Calculated properties

orthorhombic ScNbO₄ in Cmc2₁, No. 36, +2.4% biaxial strain in the (001) plane, other dimensions held by PET-MAD-S 1.6 (machine-learned potential) -> min. optical phonon freq. at Γ (imag. as negative) -33.05 cm^-1